Sb_Cu^{×} in monoclinic Cu1 Sb2 Ti5 (C2/c) (32-atom cell, from the pure elements) was studied in SOGGA (remark: doubtful: it includes the strain energy of another functional's geometry), where its energy of formation equals -1.88 eV.
Within hybrid DFT (HSE06), β-Ga2O3 (C2/m) is found to have a calculated largest Eg near the Fermi energy of 4.173 eV and a calculated energy gap between occupied and unoccupied states of 4.173 eV. Measurements on Ga2O3 (C2/m) find a band gap of 4.6 eV (β).
Within hybrid DFT (HSE06), tetragonal Al1 La1 O3 (I4/mcm) is found to have a calculated largest Eg near the Fermi energy of 4.971 eV and a calculated energy gap between occupied and unoccupied states of 4.971 eV. Experiment gives Al1 La1 O3 (perovskite) a band gap of 5.6 eV (d-state bandgap).
Within DFT-PBEsol, a (100) slab of orthorhombic Hf2 Mo1 Zn2 (Cmmm) (3.6 Å film) is found to have a WF of 3.59 eV.